First-principles data

| compound | symmetry | theory | remark | theoretical band gap [eV] |
|---|---|---|---|---|
| YAgPuS4 | Imma | HSE06 | - | 1.5 |
| Mg2Mn3O8 | Pmn2_1 | HSE06 | - | 3.5 |
| CsSrF3 | R-3c | HSE06 | - | 8.5 |
| Tl3Pb2NpTe6 | C2/m | HSE06 | - | 0.0 |
| LiTaF6 | R-3 | HSE06 | - | 8.7 |
| Tl4HfS4 | P-1 | HSE06 | - | 2.1 |
| Ce2Ni2In | P4/mbm | r²SCAN | - | 0.0 |
| Ba2DyBiO6 | Fm-3m | HSE06 | 4f levels left out | 3.8 |